## am-InGaZnO₄, O atom (bonded to 2 Ga and 1 Zn at 1.83 to 1.94 Å), quenched structure 4, no defects
HSE06 on r2SCAN geometries results
remark: such values missed their lab check; a learned potential made the glass
¹⁷O NMR quadrupolar coupling parameter C_Q: 6.27 MHz